- amorphous HfO2 with 6.7 F/nm², reaction Hf(C2H5)3* + F* → Hf vacancy + HfF(C2H5)3(g) at a top Hf atom (originally bonded to 5 F and 1 O), surface area of 1.19 nm² per cell: HSE06-D3(BJ)//r2SCAN+rVV10 (remark: not checked against measurements; one patch of a glass that a learned potential made; the surface is metastable, as it has a lower form) desorption energy of the etch product 3.69 eV